| Formula | Symmetry | Case | Method | Remark | Result |
|---|---|---|---|---|---|
| La2NOCl | #156 | - | HSE06 | doubtful: it includes the strain energy of another functional's geometry | formation energy per atom -2.65 eV/atom |
| Ba4TiRuO8 | #65 | -1.5% uniaxial strain along [010] | HSE06 | - | unit-cell parameter a 5.714 Å; b-axis length 12.98 Å; c-axis length 5.711 Å; mass density 6.476 g cm⁻³; nearest-neighbor distance averaged over all atoms 2.173 Å; shortest Ba nearest-neighbour distance 2.684 Å |